When monoclinic Al$_2$Ti$_6$Ge$_4$C$_3$ (C2/c, #15) is calculated with r2SCAN meta-GGA, the shear elastic modulus is 88 GPa and the elastic modulus (E) is 217 GPa.
We ran r2SCAN+rVV10 on tetragonal NbTlK$_3$O$_3$F$_3$ (I4mm, #107) and found that its shear elastic modulus is 23 GPa and its elastic modulus (E) is 61 GPa.
When monoclinic V$_3$RhS$_4$ (C2/m, #12) is calculated with r2SCAN meta-GGA, the shear elastic modulus is 55 GPa and the elastic modulus (E) is 142 GPa.
We ran r2SCAN meta-GGA on orthorhombic Mn2B (Fddd) and found that its shear elastic modulus is 181 GPa and its elastic modulus (E) is 427 GPa.
When Ni8Al2Si (P4/mmm) is calculated with r2SCAN meta-GGA, the shear elastic modulus is 88 GPa and the elastic modulus (E) is 231 GPa.
We ran r2SCAN meta-GGA on cubic ScBaO$_3$ (Pm$\bar{3}$m, #221) and found that its shear elastic modulus is 49 GPa and its elastic modulus (E) is 131 GPa.
We ran r2SCAN meta-GGA on monoclinic WCu$_2$O$_4$ (C2/c, #15) and found that its shear elastic modulus is 33 GPa and its elastic modulus (E) is 88 GPa.
We ran r2SCAN meta-GGA on tetragonal WTl$_4$O$_5$ (I4, #79) and found that its shear elastic modulus is 20 GPa and its elastic modulus (E) is 51 GPa.
We ran r2SCAN meta-GGA on trigonal AlFe$_6$Zr$_4$Si (P$\bar{3}$m1, #164) and found that its shear elastic modulus is 89 GPa and its elastic modulus (E) is 220 GPa.
When orthorhombic Ta$_2$SrO$_4$ (Pmmn, #59) is calculated with r2SCAN meta-GGA, the shear elastic modulus is 85 GPa and the elastic modulus (E) is 219 GPa.
We ran r2SCAN+rVV10 on monoclinic AlIn$_3$Tl$_4$S$_8$ (Cc, #9) and found that its shear elastic modulus is 9 GPa and its elastic modulus (E) is 26 GPa.
When trigonal Zr$_3$Sc$_2$Te$_6$ (P$\bar{3}$m1, #164) is calculated with r2SCAN+rVV10, the shear elastic modulus is 36 GPa and the elastic modulus (E) is 91 GPa.